Q: What does r2SCAN give for neutral v_Fe in Sr3Fe2SnO9 (P-3, trigonal) (45 atoms per supercell, pure elements as reference)?
A: The formation energy is 7.24 eV.